DFT results

Crystal  Symmetry  Case  Theory  Result
Ni5ZrO4(BO3)2  #62  gap: HSE06, wavelength: 248, period: 100, width: 30, height: 150  Meep, on r²SCAN+U with the gap of HSE06  extinction ratio of the wire grid at 248 nm 1.4 dB; wire grid polarizer transmission (248 nm) 95 %
CuSe  Cmcm  gap: HSE06, wavelength: 450, period: 100, width: 30, height: 150  r²SCAN, with independent particles  refractive index n of the film at 450 nm 1.83; k (film, λ = 450 nm) 1.21